When mu-Nb7Ni6 is calculated with r2SCAN, the mean spins with what they induce (Ni) is 0.21 μB.